Computed values

Sr2Cu2ZrS5 (C2/m), (10-1) surface, terminated by Cu over S, from the bulk band edges by HSE06 -> ionization potential (IP) 5.24 eV
Ba2Ti4O9F2 (C2/m), Ti-site Al, 4i site at (0.17, 0, 0.23) by DD-RSH-CAM -> charge-state transition level (1-/0) referenced to the VBM 2.16 eV, charge-state transition level (1-/0) under the CBM 3.26 eV